## atomic B adsorbed on Ni(111)
rev-vdW-DF2 results
nearest surface Ni distance from adsorbate B: 1.85 Å

## CH3CH2CHC adsorbed on Rh(111)
rev-vdW-DF2 results
remark: this method missed its lab check
energy of formation from CH4(g) and H2(g): 2.49 eV

## CCHCHCHCC adsorbed on Al/Sc-terminated Al3Sc(111)
r2SCAN+rVV10//rev-vdW-DF2 results
remark: the same calculation in rev-vdW-DF2 missed its lab check
energy of formation from CH4(g) and H2(g): 8.92 eV

## a-In–Ga–Zn–O with cation ratio In:Ga:Zn = 1:4:1, Zn atom (bonded to 5 O at 1.90 to 2.43 Å), pristine structure from quench run 2
r²SCAN results
remark: such values missed their lab check; a learned potential made the glass
QCC C_Q for Zn-67: -8.0 MHz
asymmetry parameter η of the electric field gradient tensor: 0.25

## Ru(10-11) with adsorbed CCCC
rev-vdW-DF2 results
nearest surface Ru distance from adsorbate C: 1.92 Å
longest C-C bond length in the adsorbate: 1.39 Å

## a-InGaZnO4, O atom (bonded to 1 In, 1 Ga and 1 Zn; 2.47 Å from the defect) at interstitial H (charge -1; as a hydroxyl; nearest metals Zn at 2.4 Å, Zn at 2.5 Å, In at 2.6 Å, Zn at 3.0 Å and Ga at 3.4 Å)
r²SCAN results
remark: not checked against measurements; a learned potential made the glass; metals trap two of the electrons, and in HSE06 such forms are almost never as stable as charge +1; without the cell's charged background, about 0.2 eV higher per unit of positive charge; with the core hole its sign may differ
initial-state ΔBE(O 1s) vs. the O mean in the defect-free film: -0.82 eV
defect-induced initial-state shift in the O 1s binding energy of the same atom: -0.60 eV

## cubic CeO2 (Fm-3m), CaF2-type, under uniaxial tensile stress along [111]
r²SCAN results
length of the most stretched Ce–O bond at 0% tensile strain: 2.356 Å
length of the most stretched Ce–O bond at 1% tensile strain: 2.378 Å
length of the most stretched Ce–O bond at 2.5% tensile strain: 2.412 Å
length of the most stretched Ce–O bond at 5% tensile strain: 2.472 Å
length of the most stretched Ce–O bond at 7.5% tensile strain: 2.535 Å
length of the most stretched Ce–O bond at 10% tensile strain: 2.601 Å

## gaseous Ta(OMe)5⁺, doublet, cation of: pentamethoxotantalum
ωB97X-D3(BJ) results
vibrational zero-point energy: 5.659 eV

## freestanding (011)-oriented antipolar Pbca HfO2 thin film with a thickness of 8 cation layers, pristine surface, indexed using lattice parameters 10.0, 5.2 and 5.0 Å
r2SCAN+rVV10 results
remark: not checked against measurements; the k-mesh can miss a band edge
bulk-referenced electron affinity (average of the two surfaces): 2.19 eV

## amorphous indium zinc oxide with an atomic In:Zn ratio of 1:2, In atom (bonded to 6 O; 3.98 Å from the defect) at an O vacancy holding two H (charge 0; as two H on metals; the missing O was bonded to 2 In and 2 Zn; nearest metals Zn at 1.9 Å, In at 2.1 Å, In at 2.2 Å, Zn at 3.0 Å and Zn at 3.3 Å)
r²SCAN results
remark: not checked against measurements; a learned potential made the glass; with the core hole its sign may differ
initial-state ΔBE(In 1s) vs. the In mean in the defect-free film: 0.14 eV
defect-induced initial-state shift in the In 1s binding energy of the same atom: 0.03 eV

## cyclo[CH2CH2CH2CH2CH2]* on Si-terminated IrSi(011) (lattice axes b < a < c)
detailed balance with unit sticking on r2SCAN+rVV10//rev-vdW-DF2 results
remark: the same calculation in rev-vdW-DF2 missed its lab check on binding energies
log10 of the thermal desorption rate constant k_des in s⁻¹ at 200 °C: 10.3
log10 of the thermal desorption rate constant k_des in s⁻¹ at 300 °C: 11.3
log10 of the thermal desorption rate constant k_des in s⁻¹ at 400 °C: 11.9

## interstitial H at the interfaces of Si3N4 on both polar surfaces of Al0.25Ga0.75N, 1.4 Å into the amorphous Si3N4 from interface 1, the metal face, (0001), of Al0.25Ga0.75N against Si3N4, bonded to 1 N at charge +1, bonded to 1 Si at charge -1, Fermi level at the VBM of Al0.25Ga0.75N, against H2 molecules
r²SCAN results
remark: one site in one model; the H stays a proton, with its electrons on the stack's own atoms; not checked against measurements
formation energy of the defect with charge q = 0: 1.10 eV

## gas-phase reaction cyclo[CH(CH2CH3)CH2CH2CH2CH2CH2] → cyclo[C(CH2CH3)CH2CH2CH2CH2CH] + H2
RPBE//ωB97M-V results
remark: the same calculation in ωB97M-V missed its lab check on main-group barriers
transition-state enthalpy relative to reactants at 298 K, one step: 402.6 kJ mol⁻¹

## zinc blende InAs, F interstitial, defect charge -1, carrier-phonon scattering not included
r2SCAN + T-matrix and Boltzmann transport results
remark: this method missed its lab check on dopants that give free carriers; the defect's scattering is probably a little low; the host's gap nearly or wholly closes in this functional
defect concentration for a 10% reduction in lattice thermal conductivity at room temperature: 1.7e+19 cm⁻³
defect concentration for a 50% reduction in lattice thermal conductivity at room temperature: 3.4e+20 cm⁻³

## gas-phase reaction [Ba(NEtMe)2]2 → 2 Ba(NEtMe)2
r2SCAN-D4//PBE0-D3(BJ) results
remark: not checked against measurements
dissociation enthalpy (T = 298 K): 200.0 kJ mol⁻¹

## electron-attachment-induced cleavage of vapor-phase CH2F2 into neutral CH2F and the atomic fluorine anion
CCSD(T)//ωB97X-D3(BJ) results
remark: not checked against measurements
0 K thermochemical limit for the reaction: 1.73 eV

## non-crystalline Si3N4 with 4.3 surface NH2 and 4.3 surface NH per square nanometer, reaction N-[C2H6ClSi]* + MoCl5 → N-MoCl4* + [C2H6ClSi]Cl at a full inhibitor layer of dichlorodimethylsilane (bound by SiMe2Cl2 + H* → SiC2H6Cl* + HCl; 2.6 per nm²), less one molecule per cell,, slab cell with a surface area of 1.16 nm²
rev-vdW-DF2//r2SCAN+rVV10 results
remark: not checked against measurements; a structure isn't fully relaxed; from a constrained structure, not a true saddle; its edge-sharing tetrahedra may be unusually reactive; one patch of a glass that a learned potential made; the slab has a lower form
apparent activation energy relative to the separated reactants: 3.18 eV
activation energy from the adsorbed state: 4.23 eV

## rutile TiO2 supercell (8 formula units) with 1 Ga and 1 P substituting for Ti atoms, lowest-energy configuration in the search, zero-stress geometry, symmetry P1, a ≤ b along the parent rutile axes
GGA-PBEsol results
remark: not checked against measurements; functionals give different space groups; undoped rutile TiO2 comes out much too soft; includes local shifts around the defects
average polar displacement of Ti along a: 0.028 Å
b component of the average Ti polar displacement: 0.006 Å
average c-axis polar displacement of titanium atoms: 0.029 Å

## pair of neutral F and Y atoms in vacuum, ΔE = E_pair − ΣE_atom, lowest electronic state identified
scalar-relativistic LDA results
remark: not checked against measurements
interaction energy at a separation of 1 Å: 45.55 eV
interaction energy at a separation of 1.1 Å: 25.54 eV
interaction energy at a separation of 1.2 Å: 12.91 eV
interaction energy at a separation of 1.3 Å: 4.654 eV
interaction energy at a separation of 1.4 Å: -0.751 eV
interaction energy at a separation of 1.5 Å: -4.196 eV

## clean β-Ga2O3(010), reaction Ga* + HCOOH(g) → Ga(HCOO)* + H* (on O) at a top Ga atom (originally bonded to 3 O), A = 1.37 nm² per surface cell
rev-vdW-DF2//r2SCAN+rVV10 results
remark: not checked against measurements; the surface is metastable, as it has a lower form
reaction energy of the ligand's uptake: -3.06 eV

## fluorinated α-Al2O3(0001), with 15.3 bridging F per nm², etch step *AlF3 + HF(g) → *AlF3-F + H (on 1 O) (HF splitting its H-F bond), 1.37 nm² slab model
RPBE//r2SCAN+rVV10 results
remark: not checked against measurements
E_ads = E(surface + reactant) − E(surface) − E(reactant): 0.02 eV

## gaseous YCl2(SMe), name: dichloro(methanethiolato)yttrium
binary-encounter-Bethe (BEB) theory on Hartree-Fock orbitals with an ωB97M-V threshold results
remark: not checked against measurements; Hartree-Fock's electronic state may differ from DFT's
peak value of the total electron ionisation cross-section Q_ion: 16.7 Å²
position of the maximum in the electron ionisation cross-section: 68 eV

## amorphous SiO2 with 4.1 OH per 100 Å² of surface, reaction O-H* + Si2Cl6 → O-SiCl3* + SiHCl3, slab cell with a surface area of 1.45 nm²
r2SCAN+rVV10 results
remark: not checked against measurements; one patch of a glass that a learned potential made; the slab has a lower form
reaction energy with the products still adsorbed, referenced to the separated reactants: -2.02 eV
reaction energy from the separated reactants to the separated products: -1.41 eV
ΔE_rxn (separated reactants → separated products, surface annealed): -1.55 eV
reaction energy for desorption of the gaseous product: 0.61 eV

## surface fragment Al(Me-amd)(CH3) on the Al/Co-terminated (110) face of CoAl, Me-amd: N,N'-dimethylacetamidinate
RPBE//rev-vdW-DF2 results
remark: the same calculation in rev-vdW-DF2 missed its lab check
formation energy relative to Al(s), CH4(g), NH3(g) and H2(g): 4.51 eV

## reactant complex of the gas-phase ligand exchange MoOCl4 + SiH3N(CH3)2 → MoO(N(CH3)2)Cl3 + SiH3Cl, S = 0
ωB97X-D3(BJ) results
S − ΣS(free reactants) at 298 K, 1 bar: -193.3 J/(mol K)
Hirshfeld partial charge summed over the first reactant's atoms: -0.02 e

## gas-phase ion-pair dissociation e⁻ + IrOCl2 → IrCl2⁺ + O⁻ + e⁻
B2GP-PLYP-D3(BJ)//ωB97X-D3(BJ) results
remark: not checked against measurements
0 K thermochemical limit for the reaction: 13.10 eV

## aqueous Si–N bond cleavage by H2O, assisted by H3PO4, in the hydrogen-rich nitride or polysilazane cluster model SiH(NH2)2-NHSiH3, explicit solvation by 3 further H2O, 1 mol dm⁻³ etchant, by an associative mechanism
ωB97M-V/SMD//B3LYP-D4 results
remark: this method missed its lab check
Eel(INT3, adduct) − Eel(separated reactants): -124.7 kJ mol⁻¹
electronic energy of TS4 (H transfer) relative to the separated reactants: -122.8 kJ mol⁻¹
E_rel of intermediate 4 (adduct, electronic energy, zero at isolated reactants): -129.0 kJ mol⁻¹
electronic energy of TS5 (Si–O bond cleavage) relative to the separated reactants: -110.1 kJ mol⁻¹
electronic energy of the 5th intermediate (adduct) minus the sum of the electronic energies of the isolated reactants: -139.2 kJ mol⁻¹
electronic energy of the sixth transition state relative to the separated reactants (H transfer): -102.7 kJ/mol

## trigonal Pt2Al3 (P-3m1), random distribution of Pt on the Al sublattice, 6.0 defects per 100 lattice sites, i.e. 10% of the Al sublattice
GGA-PBEsol results
smallest nearest-neighbour separation between platinum atoms: 2.59 Å
minimum Pt–Al nearest-neighbor distance: 2.42 Å
smallest nearest-neighbour separation between aluminum atoms: 2.74 Å

## OSG (SiCOH) with one methyl group per Si atom (modeled as Si22C22O33H66), reaction Si-O + H2 → Si-H + H-O of one molecule with one Si-O bond, 3 typical bonds, averaged
rev-vdW-DF2 on r2SCAN+rVV10 geometries results
remark: the same calculation in r2SCAN+rVV10 missed its lab check on reaction energies; the glass is a bond-switching model
reaction energy ΔE referenced to the isolated molecule and the bare glass, negative if favorable: 1.19 eV

## AlBr_ads + H_ads → Al_ads + HBr_ads on aluminum-terminated Al3Ta(110)
rev-vdW-DF2 results
remark: this method missed its lab check; the surface itself rearranges; only an estimate, as no saddle converged
reaction barrier referenced to the separately adsorbed reactants: 1.11 eV

## diamond cubic Si (Fd-3m), interstitial B, charge 0, spin 1/2, about Cs symmetry, nucleus: Si with 4 Si at 2.32 to 2.35 Å, 6.67 Å from the atom with the most spin
DD-PBE0 on HSE06 geometries results
remark: this charge is never the stable one; the isotropic part lacks core polarization
isotropic hyperfine interaction with the ²⁹Si nucleus: -16.1 MHz
²⁹Si dipolar hyperfine coupling T (A∥ = a_iso + 2T): -1.75 MHz

## SiF-covered Si-terminated NiSi2(111), lateral cell area: 1.15 nm²
rev-vdW-DF2 results
remark: the surface itself rearranges
Φ at 11.3 adsorbates per nm²: 6.65 eV
mean net charge per adsorbate from Bader analysis, coverage 11.3 per nm²: 0.08 e